Computed values

crystal & space group & case & method & remark & result \\
\hline
the gas-phase dissociative electron attachment e⁻ + SnBr2 → SnBr⁻ + Br & - & - & CCSD(T)//ωB97X-D3(BJ) & not checked against measurements & thermodynamic threshold (T = 0 K) 1.86 eV \\
bare Si(100), with buckled dimers (p(2×2)) & - & B atom (in C2H6B; bonded to 2 C, and to Si of the surface) of reacted BMe3 (split into C2H6B (on Si) and CH3 (on Si)), coverage 0.85 per nm² & r²SCAN on r²SCAN+rVV10 geometries & other products may be lower; less sure, as electrons probably drifted into a level that the hole pulls down & Bader charge on B in the core-hole state, including the charge of the hole -0.50 e; number of electrons gained by the adsorbate on core-hole formation from Bader analysis, which overestimates the charge transfer 0.79 \\
Rh(CH$_3$)(PF$_3$)$_2$ on Rh(211) & - & - & optB88-vdW//rev-vdW-DF2 & the same calculation in rev-vdW-DF2 missed its lab check; some starts fell apart, so it may be short-lived & energy of formation from Rh(s), CH$_4$(g), HF(g), PH$_3$(g) and H$_2$(g) -5.38 eV \\
amorphous-phase InGaZnO$_4$ & - & Zn atom (bonded to 4 O; 3.38 Å from the defect) at an O vacancy (charge +2; the missing O was bonded to 2 Ga and 1 Zn; nearest metals Ga at 2.1 Å, Zn at 2.2 Å, Ga at 2.6 Å, Zn at 3.0 Å and In at 3.2 Å) & DFT-r2SCAN & such values missed their lab check; a learned potential made the glass & ⁶⁷Zn C_Q 29.6 MHz; quadrupolar asymmetry parameter η$_Q$ 0.66 \\
BaTiO$_3$ with the perovskite structure & - & (110) layer biaxially strained by 0%, R3m space group & HSE06 on r²SCAN+rVV10 geometries & not checked against measurements & calculated band gap 3.87 eV \\
hexagonal Pd$_2$Si & No. 189 & F$_{\mathrm{i}}$, minimum-energy position, CN = 1 (F–Si), via dissociation of HF into dissolved F and free H$_2$ & PBEsol on rescaled r²SCAN geometries & not checked against measurements & solution energy without ZPE correction 2.12 eV; dissolution energy with r2SCAN zero-point correction 2.06 eV \\
alpha-quartz SiO$_2$ & - & Pd$_{\mathrm{Si}}$, μ$_{tot}$(q = +1) = 1 μB, μ$_{tot}$(q = 0) = 2 μB & DD-r²SCAN & the spin is unsure; a lower state was found & mass-weighted structural difference ΔQ = (Σ m$_i$ ΔR_i²)^½ between charge states +1 and 0 2.38 amu^½ Å; largest atomic displacement between the +1 and 0 charge states 0.16 Å \\
clean (100) surface of TiN & - & MoOF4 adsorbed on a full inhibitor layer of bis(dimethylamino)dimethylsilane (bound by SiMe2(NMe2)2 → SiC4H12N* + C2H6N*; 1.1 per nm²), A = 1.78 nm², P = 10 Pa & transition-state theory on optB88-vdW//r²SCAN+rVV10 & not checked against measurements; its electronic state is in doubt; with estimated vibrations & log10 of the equilibrium fractional coverage of the molecular (non-dissociated) precursor state at 400 °C, ignoring its reactions 0.0 \\
SmAlO$_3$ (4H) & - & fully relaxed, space group P31c & r²SCAN+rVV10 & not checked against measurements; the 4H hexagonal cell's phonons weren't tested & ⟨Sm–X⟩ bond length 2.473 Å; ECN of Sm 7.6; ⟨Al–X⟩ bond length 1.882 Å; ECN of Al 5.9 \\
CHOH* → CH* + OH* on Si-terminated CoSi$_2$(111) & - & - & harmonic transition-state theory on r²SCAN+rVV10//rev-vdW-DF2 & the same calculation in rev-vdW-DF2 missed its lab check on barriers & log10 k$_{fwd}$ (s⁻¹) at 200 °C 7.5; log10 k$_{fwd}$ (s⁻¹) at 300 °C 8.4; log10 k$_{fwd}$ (s⁻¹) at 400 °C 9.0; 300 °C reverse rate constant per site at unit coverages, log10(k/s⁻¹) 3.0 \\
reaction Ru(CH2CHCHCH2)(PhEt)* → Ru(CH2CHCHCH)(PhEt)* + H* on Ru(0001) precovered with 7.5 H per nm² & - & 1.59 nm² cell, PhEt: ethylbenzene & rev-vdW-DF2 & this method missed its lab check on clean surfaces' barriers; the barrier may be far too high, as the path may not begin at the reactant's lowest pose & forward barrier E$_a$,fwd, referenced to the adsorbed reactant 0.80 eV; apparent activation energy relative to the gas-phase reactant -2.34 eV; ΔE$_a$,app (covered − clean), with gas-phase reference states 0.56 eV \\
bixbyite In$_2$O$_3$ & - & Tc$_{\mathrm{In}}$, energetically preferred configuration in each charge state & DFT-HSE06 & the supercell may bias an open shell's anisotropy; its two charges lie on unlike sites or axes; not checked against measurements & Fermi level above E$_V$ at which the stable charge state changes between +2 and +1, for a hydrostatic volume change of -1.5% 1.227 eV; Fermi level above E$_V$ at which the stable charge state changes between +2 and +1, for a hydrostatic volume change of +1.5% 1.267 eV; thermodynamic transition level +2/+1 above the valence band edge for -2% biaxial strain on (001), in the most stable defect orientation 1.209 eV; thermodynamic transition level +2/+1 above the valence band edge for +2% biaxial strain on (001), in the most stable defect orientation 1.270 eV; (+2/+1) charge transition level above the VBM at -1% strain under uniaxial stress along [110], most favorable defect orientation 1.234 eV; (+2/+1) charge transition level above the VBM at +1% strain under uniaxial stress along [110], most favorable defect orientation 1.245 eV \\